First-principles data

According to SevenNet-0 (machine-learned potential), GaAlBi2 (P-4m2, no. 115) (+4.5% shear deformation between [100] and [001]) has a strain energy of 2.582 meV atom⁻¹ and a shear stress of 0.554 GPa.
At the DFT (PBEsol) level, cubic perovskite potassium niobate (+0.75% shear deformation between [001] and [110]) shows a strain energy of 0.216 meV atom⁻¹ and a shear stress of 0.709 GPa.
At the WC level, zinc-blende SiGe (F-43m, no. 216) (biaxial ε_∥ = -0.75%, (001) plane) shows a strain energy of 1.149 meV atom⁻¹ and an avg. in-plane stress (+ = tension) of -1.166 GPa.
At the GFN1-xTB (tight binding) level, WTi4C5 (R-3m) (+1.2% uniaxial strain along [0001]) shows a strain energy of 1.460 meV atom⁻¹ and an applied uniaxial stress (σ > 0 for tension) of 3.927 GPa.
According to MS2, Bi2O2Se (bismuth oxyselenide) (I4/mmm, no. 139) (-2.4% uniaxial deformation along [001]) has a strain energy of 3.939 meV atom⁻¹ and an applied uniaxial stress (σ > 0 for tension) of -2.676 GPa.
According to DFT (PBE), Ga3AlP3As (Amm2, no. 38) (-2.4% uniaxial deformation along [100]) has a strain energy of 5.132 meV atom⁻¹ and an applied uniaxial stress (σ > 0 for tension) of -3.125 GPa.
According to GFN1-xTB (tight binding), TiN (titanium nitride) (P63/mmc, no. 194) (-1% uniaxial deformation along [11-20]) has a strain energy of 1.002 meV atom⁻¹ and an applied uniaxial stress (σ > 0 for tension) of -3.549 GPa.
At the PET-OMat-S (machine-learned potential) level, Nb4AlC3 MAX phase (+0.75% uniaxial deformation along [1-100]) shows a strain energy of 0.751 meV atom⁻¹ and an applied uniaxial stress (σ > 0 for tension) of 2.430 GPa.
According to PET-OMat-S (machine-learned potential), ZrTi3O8 (P-4m2, no. 115) (uniaxial ε_[110] = +1.5%, ε_⊥ = 0) has a strain energy of 2.303 meV atom⁻¹ and an applied uniaxial stress (σ > 0 for tension) of 3.914 GPa.
At the DFT-LDA level, tetragonal rutile tin dioxide (+2.25% shear deformation between [100] and [001]) (remark: doubtful: it includes the strain energy of another functional's geometry) shows a strain energy of 1.562 meV atom⁻¹.
According to MACE-MPA-0 (machine-learned potential), Pb2NiWO6 (Fm-3m) (-2% uniaxial strain along [001]) has a strain energy of 2.773 meV atom⁻¹ and an applied uniaxial stress (σ > 0 for tension) of -3.485 GPa.
According to DFT-LDA, Cd4Se3S (Pm-3m) (+2% biaxial strain in the (001) plane, other dimensions held) has a strain energy of 9.255 meV atom⁻¹ and an avg. in-plane stress (+ = tension) of 3.256 GPa.
According to DFT (PBE), CdAgPO4 (Cmcm) (-1% biaxial strain in the (001) plane) has a strain energy of 1.211 meV atom⁻¹ and an avg. in-plane stress (+ = tension) of -1.470 GPa.
According to DFT (PBE), HfSiC2 (P63mc, no. 186) (biaxial ε_∥ = +1%, (0001) plane) has a strain energy of 2.623 meV atom⁻¹ and an avg. in-plane stress (+ = tension) of 3.130 GPa.
At the PET-OMAD-S (machine-learned potential) level, TaNbC2 (P-6, no. 174) ((10-10) biaxial strain, ε_∥ = -3%, ε_⊥ = 0) shows a strain energy of 45.26 meV atom⁻¹ and an avg. in-plane stress (+ = tension) of -21.26 GPa.
At the PET-OMAD-S (machine-learned potential) level, Li2CdZnP2 (R3m) (+2% biaxial strain in the (0001) plane, other dimensions held) shows a strain energy of 6.093 meV atom⁻¹ and an avg. in-plane stress (+ = tension) of 2.759 GPa.
At the DFT (PBEsol) level, beta-magnesium orthosilicate (-0.5% uniaxial deformation along [001]) shows a strain energy of 0.167 meV atom⁻¹ and an applied uniaxial stress (σ > 0 for tension) of -1.103 GPa.
At the vdW-DF-C09 level, Cd4S3Te (P3m1) (-3.6% biaxial strain in the (0001) plane, other dimensions held) shows a strain energy of 29.58 meV atom⁻¹ and an avg. in-plane stress (+ = tension) of -5.207 GPa.
According to GFN1-xTB (tight binding), rock-salt InAs (Fm-3m) (+1.6% uniaxial strain along [110]) has a strain energy of -0.397 meV atom⁻¹ and an applied uniaxial stress (σ > 0 for tension) of -0.228 GPa.
At the PET-OMat-S (machine-learned potential) level, monoclinic Cr3Se4 (+1.6% uniaxial deformation along [010]) shows a strain energy of 1.370 meV atom⁻¹ and an applied uniaxial stress (σ > 0 for tension) of 1.318 GPa.
At the MACE-MPA-0 (machine-learned potential) level, CdZn3Se4 (P-43m, no. 215) (biaxial ε_∥ = -0.8%, (001) plane) shows a strain energy of 0.548 meV atom⁻¹ and an avg. in-plane stress (+ = tension) of -0.442 GPa.
According to PET-OMat-S (machine-learned potential), Zr3TiO8 (I-42m) (+2% biaxial strain in the (001) plane, other dimensions held) has a strain energy of 14.13 meV atom⁻¹ and an avg. in-plane stress (+ = tension) of 9.585 GPa.
According to MACE-MPA-0 (machine-learned potential), CrTi2VC4 (C2/m, no. 12) (biaxial ε_∥ = -1.6%, (100) plane) has a strain energy of 8.468 meV atom⁻¹ and an avg. in-plane stress (+ = tension) of -9.442 GPa.
At the PET-MAD-S 1.6 (machine-learned potential) level, HfTi3O8 (Cm, no. 8) (+2.25% shear deformation between [100] and [010]) shows a strain energy of 0.655 meV atom⁻¹ and a shear stress of 0.738 GPa.